Calculated properties

CsNi2F6 (space group I41/amd), neutral F vacancy, 36-atom cell, from the pure elements / PBEsol / formation enthalpy 2.98 eV
rhombohedral Cd4ZnSSe4 (space group R3m), neutral S self-interstitial, 30-atom cell, from the pure elements / SevenNet-l3i5 (machine-learned potential) / formation enthalpy 1.20 eV
tetragonal V3W (space group P4/mmm), neutral W vacancy, 32-atom cell, W-rich / HSE06 (remark: doubtful: it includes the strain energy of another functional's geometry) / formation enthalpy 3.40 eV
monoclinic Ge4Si (space group Cm), neutral Si vacancy (site 2 of 2), 50-atom cell, Ge-rich / PBEsol / formation enthalpy 2.49 eV
monoclinic CsKO (space group C2/m), neutral K antisite on the Cs site, 36-atom cell, from the pure elements / MACE-MPA-0 (machine-learned potential) / formation enthalpy 0.03 eV
monoclinic MgCdZn2O4 (space group P2/m), neutral Mg vacancy, 32-atom cell, from the pure elements / MACE-MPA-0+D3(BJ) (machine-learned potential) / formation enthalpy 5.43 eV
tetragonal CaLaSe2 (space group I41/amd), neutral Se vacancy, 32-atom cell, from the pure elements / PET-MAD-S 1.6 (machine-learned potential) / formation enthalpy 4.78 eV
tetragonal MgLa2Sn8 (space group P4/mmm), neutral Sn vacancy (site 2 of 3), 33-atom cell, from the pure elements / optB88-vdW (remark: doubtful: it includes the strain energy of another functional's geometry) / formation enthalpy 1.06 eV
tetragonal Co8NiB2Si4 (space group I-42m), neutral Co vacancy, 30-atom cell, from the pure elements / optB88-vdW (remark: doubtful: it includes the strain energy of another functional's geometry) / formation enthalpy 0.89 eV
rhombohedral Ti2TaNbC3 (space group R3m), neutral Nb self-interstitial, 28-atom cell, from the pure elements / r²SCAN+SOC (remark: doubtful: it includes the strain energy of another functional's geometry) / formation enthalpy 5.13 eV
rhombohedral Ce5Fe2B6 (space group R-3m), neutral Ce vacancy (17-fold site), 52-atom cell, from the pure elements / PBEsol (remark: doubtful: this method may have relaxed the cell to another structure than the given one) / formation enthalpy 2.13 eV
trigonal Ag5Ge2O6 (space group P-31m), neutral Ge antisite on the Ag site (10-fold site), 39-atom cell, from the pure elements / HSE06 (remark: doubtful: it includes the strain energy of another functional's geometry) / formation enthalpy -0.55 eV
monoclinic KMgAgS2 (space group P2/c), neutral S vacancy, 40-atom cell, from the pure elements / PBEsol / formation enthalpy 2.71 eV
La5Ag2Zn (space group I4/mcm), neutral La vacancy (14-fold site), 32-atom cell, from the pure elements / vdW-DF3-opt1 (remark: doubtful: it includes the strain energy of another functional's geometry) / formation enthalpy 1.55 eV
Co4PtAl5 (space group P4/mmm), neutral Al vacancy (site 1 of 3), 40-atom cell, from the pure elements / MACE-MPA-0 (machine-learned potential) / formation enthalpy 3.19 eV
monoclinic In7GaP6As2 (space group Pm), neutral In antisite on the P site (site 4 of 6), 32-atom cell, from the pure elements / AM05 (remark: doubtful: it includes the strain energy of another functional's geometry) / formation enthalpy 2.15 eV